Computed values

## MgNi2Si in Fm-3m
phonons alone in r2SCAN, at 300 K results
electron MFP at 300 K from r²SCAN: 10.7 nm

## Li2AuAlP2 (lithium gold aluminum phosphide) in Ibam
HSE06 with spin-orbit coupling results
difference between the direct and fundamental band gaps (HSE06+SOC): 0.22 eV
HSE06 band gap reduction due to spin-orbit coupling: 0.00 eV